Simulation summary

## trigonal Cu6In3AlGa2O12 (P-31m, no. 162)
GGA-PBE results
enthalpy of formation: -1.29 eV atom⁻¹

## orthorhombic TiPtSi (Pnma, no. 62), Pt_Ti^× center, 24-atom supercell, referenced to the pure elements
GGA-PBEsol results
remark: doubtful: it includes the strain energy of another functional's geometry
defect formation energy: 1.97 eV

## Cu2Sb-type MnAlGe, (100) face, film thickness 7.7 Å
rVV10 results
remark: doubtful: it includes the strain energy of another functional's geometry
specific surface energy: 1.49 J m⁻²

## Cd2GaTaP4 (Pmm2), Si substituting for P (next to 2 Cd and 2 Ta), 1 in 16
GGA-PBEsol results
lattice constant a: 3.895 Å
cell length b: 7.970 Å
lattice parameter c: 5.853 Å
average distance from the dopant site to its 4 nearest neighbors: 2.615 Å
relative variation of the volume per atom: -1.014 %

## Lu3In2N5 (C2/m)
LDA results
lattice constant a: 10.75 Å
cell length b: 3.311 Å
lattice parameter c: 8.050 Å

## tetragonal LiLaBi2 (P4/nmm, no. 129), (100) face, film thickness 6.8 Å
GGA-PBEsol results
average nearest-neighbor distance: 2.956 Å
film thickness measured between the outermost atomic centers: 4.790 Å
closest atom–atom distance: 2.680 Å

## hexagonal CoCu (P-6m2, no. 187), (11-20) face, film thickness 3.7 Å
GGA-PBE results
WF: 4.48 eV

## monoclinic PtPdS4 (P2/m, no. 10)
PBE+D3(BJ) results
lattice constant a: 4.541 Å
cell length b: 3.579 Å
lattice parameter c: 6.212 Å
D_calc: 7.067 g/cm^3
average nearest-neighbor distance: 2.391 Å
conventional unit-cell parameter β: 90.14 deg

## rhombohedral MgZnTe2 (R3m, no. 160), (11-20) face, film thickness 4.4 Å
HSE06@PBE results
theoretical lowest direct band-gap energy E_dir: 3.410 eV

## β-Ge3N4, (0001) face, film thickness 4.6 Å
PET-OMat-S (machine-learned potential) results
specific surface energy: 2.00 J m⁻²

## orthorhombic Cs2PbSnI5Br (Pmmm, no. 47)
SevenNet-l3i5 (machine-learned potential) results
Hill shear modulus: 6.60 GPa
modulus of elasticity (Hill average): 17.72 GPa
maximum phonon frequency at Γ (simulation cell): 114.2 cm^-1

## monoclinic Ga3Al2P5 (Cm, no. 8), (010) face, film thickness 3.8 Å
LDA results
electron affinity χ: 4.04 eV